First-principles data

Crystal & System & Functional & Remark & Result \\
\hline
hydrogen-covered (111) surface of silicon & reaction GeH2(g) + H* → GeH3* (insertion in a surface bond) at a surface Si atom, 1.15 nm² cell & HSE06-D3(BJ)//r2SCAN+rVV10 & not checked against measurements & adsorption energy E$_{ads}$ of the reactant (negative = exothermic) -0.97 eV; relative energy of the product (non-interacting reactants taken as zero) -2.37 eV \\
α-cristobalite SiO$_2$(101) with single silanols (one OH per surface Si) at 4.9 per nm² & reaction O-AlMe(OiPr)* + O → O-Al(OiPr)(CH2)* + OH (hydrogen abstraction by a radical; following O-H* + AlMe2(OiPr) → O-AlMe(OiPr)* + CH4; the grafted Al is bonded to one O and one OH of the surface), 1.63 nm² cell & RPBE//r2SCAN+rVV10 & not checked against measurements & E$_{ads}$ before reaction (negative = bound) -0.09 eV; reaction energy from separated reactants to separated products -0.21 eV; reaction energy from separated reactants to adsorbed products, before desorption -0.27 eV; desorption energy of the gaseous product 0.06 eV \\